A free-standing 2.94 nm thick (110) film of MoSi2 (I4/mmm) (13 atomic layers, with 5.6 N atoms/nm² adsorbed in an ordered layer on the top face, 300 K, current along [1-1-1], by projection on atomic spheres) was studied in r²SCAN, where its fraction of the ballistic conductance carried by the adsorbed N atoms equals 2.6 %, its layer-resolved ballistic conductance fraction (layer 1 from the top, mixed Mo–Si plane) equals 14.4 %, its layer-resolved ballistic conductance fraction (layer 2 from the top, mixed Mo–Si plane) equals 4.8 %, its layer-resolved ballistic conductance fraction (layer 3 from the top, mixed Mo–Si plane) equals 4.2 %, its layer-resolved ballistic conductance fraction (layer 4 from the top, mixed Mo–Si plane) equals 4.2 % and its layer-resolved ballistic conductance fraction (layer 5 from the top, mixed Mo–Si plane) equals 3.9 %.
Within r²SCAN, a free-standing 1.11 nm thick (001) film of NiSi (Pnma) (16 atomic layers, both faces Si-terminated and cut 0.59 Å above the next Ni layer, with 5.9 O atoms/nm² adsorbed in an ordered layer on the top face, 300 K, current along [010], by projection on atomic spheres) is found to have a fraction of the ballistic conductance carried by the adsorbed O atoms of 1.2 %, a fraction of the ballistic conductance carried by layer 1 from the top (Si) of 1.3 %, a fraction of the ballistic conductance carried by layer 2 from the top (Ni) of 7.6 %, a fraction of the ballistic conductance carried by layer 3 from the top (Ni) of 7.2 %, a fraction of the ballistic conductance carried by layer 4 from the top (Si) of 1.5 % and a fraction of the ballistic conductance carried by layer 5 from the top (Si) of 2.2 %.
A free-standing 2.93 nm thick (100) film of TiSi (Pnma) (36 atomic layers, both faces Ti-terminated and cut 0.86 Å above the next Si layer, 300 K, current along [010], by projection on atomic spheres) was studied in r²SCAN, where its fraction of the ballistic conductance carried by layer 13 from the top (Ti) equals 4.7 %, its fraction of the ballistic conductance carried by layer 14 from the top (Si) equals 0.3 %, its fraction of the ballistic conductance carried by layer 15 from the top (Si) equals 0.3 %, its fraction of the ballistic conductance carried by layer 16 from the top (Ti) equals 4.3 %, its fraction of the ballistic conductance carried by layer 17 from the top (Ti) equals 4.6 % and its fraction of the ballistic conductance carried by layer 18 from the top (Si) equals 0.3 %.
A freestanding 3.15-nm-thick (100)-oriented thin film of Al2Pt (#225) (21-atomic-layer slab, Al termination on both surfaces, 300 K, current ∥ [011], atomic-sphere projection) was studied in r²SCAN, where its fraction of the ballistic conductance carried by layer 1 from the top (Al) equals 2.8 %, its fraction of the ballistic conductance carried by layer 2 from the top (Pt) equals 6.0 %, its fraction of the ballistic conductance carried by layer 3 from the top (Al) equals 2.5 %, its fraction of the ballistic conductance carried by layer 4 from the top (Pt) equals 6.8 %, its fraction of the ballistic conductance carried by layer 5 from the top (Al) equals 2.8 % and its fraction of the ballistic conductance carried by layer 6 from the top (Pt) equals 7.3 %.
A free-standing 4.71 nm thick (010) film of ZrSi2 (Cmcm) (31 atomic layers, both faces Si-terminated and cut 2.14 Å above the next Zr layer, 300 K, current along [001], by projection on atomic spheres) was studied in r²SCAN, where its fraction of the ballistic conductance carried by layer 7 from the top (Zr) equals 4.3 %, its fraction of the ballistic conductance carried by layer 8 from the top (Si) equals 0.8 %, its fraction of the ballistic conductance carried by layer 9 from the top (Si) equals 0.8 %, its fraction of the ballistic conductance carried by layer 10 from the top (Zr) equals 4.8 %, its fraction of the ballistic conductance carried by layer 11 from the top (Si) equals 2.0 % and its fraction of the ballistic conductance carried by layer 12 from the top (Zr) equals 5.0 %.
Within r²SCAN, a freestanding 3.11-nm-thick (0001)-oriented thin film of Al3Pt2 (#164) (30-atomic-layer slab, Al-terminated on both sides, unrelaxed spacing of 0.97 Å to the subsurface Pt layer, T = 300 K, transport along [11-20], projected onto atomic spheres) is found to have a fraction of the ballistic conductance carried by layer 7 from the top (Pt) of 6.8 %, a fraction of the ballistic conductance carried by layer 8 from the top (Al) of 1.2 %, a fraction of the ballistic conductance carried by layer 9 from the top (Pt) of 6.9 %, a fraction of the ballistic conductance carried by layer 10 from the top (Al) of 1.1 %, a fraction of the ballistic conductance carried by layer 11 from the top (Al) of 1.0 % and a fraction of the ballistic conductance carried by layer 12 from the top (Pt) of 6.8 %.
A freestanding 0.57-nm-thick (001)-oriented thin film of PTa (#109) (4-atomic-layer slab with different top and bottom surfaces, ordered adsorption of F at 9 atoms nm⁻² on the Ta-terminated top, at 300 K, in-plane transport along the better-conducting <100> direction, site-projected within atomic spheres) was studied in r²SCAN, where its fraction of the ballistic conductance carried by the adsorbed F atoms equals 3.4 %, its fraction of the ballistic conductance carried by layer 1 from the top (Ta) equals 62.9 %, its fraction of the ballistic conductance carried by layer 2 from the top (P) equals 2.6 %, its fraction of the ballistic conductance carried by layer 3 from the top (Ta) equals 20.7 % and its fraction of the ballistic conductance carried by layer 4 from the top (P) equals 10.5 %.
A freestanding [2-1-10]-oriented nanowire, 1.17 nm in diameter, of Si2V (#180) (periodic V13Si26 cell of 39 atoms, current parallel to the wire at 300 K, weighted by atomic-sphere projections) was studied in r²SCAN (remark: partly reconstructed from the ideal cut; magnetic here, unlike the bulk, perhaps spuriously), where its G_undercoordinated/G_total (ballistic) equals 76.0 %.
Within r²SCAN, a freestanding [100]-oriented nanowire, 0.96 nm in diameter, of Al2Au (#225) (periodic Al16Au8 cell of 24 atoms, current parallel to the wire at 300 K, weighted by atomic-sphere projections) is found to have a G_undercoordinated/G_total (ballistic) of 68.0 %.
Within r²SCAN, a freestanding 1.19-nm-thick (001)-oriented thin film of Mo2N (#141) (18 atomic layers, 300 K, current along the more conductive in-plane <100> axis, by projection on atomic spheres) is found to have a fraction of the ballistic conductance carried by layer 7 from the top (Mo) of 9.4 %, a fraction of the ballistic conductance carried by layer 8 from the top (N) of 0.9 % and a fraction of the ballistic conductance carried by layer 9 from the top (Mo) of 7.1 %.
A freestanding 1.06-nm-thick (100)-oriented thin film of NTi (#225) (slab of 5 atomic layers, ordered F adlayer (5.6 atoms/nm²) on the top surface, 300 K, transport along [011], projected onto atomic spheres) was studied in r²SCAN, where its fraction of the ballistic conductance carried by the adsorbed F atoms equals 0.2 %, its layer-resolved ballistic conductance fraction (layer 1 from the top, mixed Ti–N plane) equals 15.6 %, its layer-resolved ballistic conductance fraction (layer 2 from the top, mixed Ti–N plane) equals 19.5 %, its layer-resolved ballistic conductance fraction (layer 3 from the top, mixed Ti–N plane) equals 20.7 %, its layer-resolved ballistic conductance fraction (layer 4 from the top, mixed Ti–N plane) equals 23.4 % and its layer-resolved ballistic conductance fraction (layer 5 from the top, mixed Ti–N plane) equals 20.6 %.
Within r²SCAN, a freestanding [110]-oriented nanowire, 1.18 nm in diameter, of Al3Os2 (#139) (periodic Al21Os14 cell of 35 atoms, current parallel to the wire at 300 K, weighted by atomic-sphere projections) (remark: partly reconstructed from the ideal cut; magnetic here, unlike the bulk, perhaps spuriously; its moments gain little, and may vanish with more k-points) is found to have a G_undercoordinated/G_total (ballistic) of 90.0 %.
A freestanding 0.87-nm-thick (111)-oriented thin film of Si2Ti (#70) (axes labelled so that a is shortest and c longest, 14-layer slab, both surfaces Si-terminated, cut plane 0.28 Å above the next Si layer, 4.4 F atoms/nm² in an ordered overlayer on the upper surface, T = 300 K, transport along [1-10], atomic-sphere projection) was studied in r²SCAN, where its fraction of the ballistic conductance carried by layer 6 from the top (Si) equals 1.7 %, its fraction of the ballistic conductance carried by layer 7 from the top (Si) equals 1.8 %, its fraction of the ballistic conductance carried by layer 8 from the top (Si) equals 2.0 %, its fraction of the ballistic conductance carried by layer 9 from the top (Si) equals 1.8 %, its fraction of the ballistic conductance carried by layer 10 from the top (Ti) equals 19.8 % and its fraction of the ballistic conductance carried by layer 11 from the top (Ti) equals 22.0 %.
Within r²SCAN, a free-standing 1.76 nm thick (101) film of Ta2Si (I4/mcm) (27 atomic layers, both faces Ta-terminated and cut 0.34 Å above the next Si layer, 300 K, current along [1-1-1], by projection on atomic spheres) is found to have a fraction of the ballistic conductance carried by layer 19 from the top (Ta) of 5.0 %, a fraction of the ballistic conductance carried by layer 20 from the top (Si) of 0.2 %, a fraction of the ballistic conductance carried by layer 21 from the top (Ta) of 4.6 %, a fraction of the ballistic conductance carried by layer 22 from the top (Ta) of 5.2 %, a fraction of the ballistic conductance carried by layer 23 from the top (Si) of 0.3 % and a fraction of the ballistic conductance carried by layer 24 from the top (Ta) of 5.0 %.
Within r²SCAN, a free-standing 1.32 nm thick (0001) film of NbSi2 (P6222) (6 atomic layers, 300 K, current along [11-20], by projection on atomic spheres) is found to have a layer-resolved ballistic conductance fraction (layer 1 from the top, mixed Nb–Si plane) of 23.6 %, a layer-resolved ballistic conductance fraction (layer 2 from the top, mixed Nb–Si plane) of 11.4 %, a layer-resolved ballistic conductance fraction (layer 3 from the top, mixed Nb–Si plane) of 10.8 %, a layer-resolved ballistic conductance fraction (layer 4 from the top, mixed Nb–Si plane) of 6.5 %, a layer-resolved ballistic conductance fraction (layer 5 from the top, mixed Nb–Si plane) of 16.0 % and a layer-resolved ballistic conductance fraction (layer 6 from the top, mixed Nb–Si plane) of 31.7 %.
Within r²SCAN, a freestanding 1.22-nm-thick (100)-oriented thin film of AlPt (#198) (10 at. layers, each face Al/Pt-term. and cut 0.92 Å above next Al/Pt layer, ordered Cl(ads) on top face, 4.2 at./nm², T = 300 K, I ∥ higher-conductance in-plane <100>, atomic-sphere-projected) is found to have a layer-resolved ballistic conductance fraction (layer 6 from the top, mixed Al–Pt plane) of 7.6 %, a layer-resolved ballistic conductance fraction (layer 7 from the top, mixed Al–Pt plane) of 8.9 %, a layer-resolved ballistic conductance fraction (layer 8 from the top, mixed Al–Pt plane) of 7.7 %, a layer-resolved ballistic conductance fraction (layer 9 from the top, mixed Al–Pt plane) of 12.2 % and a layer-resolved ballistic conductance fraction (layer 10 from the top, mixed Al–Pt plane) of 11.7 %.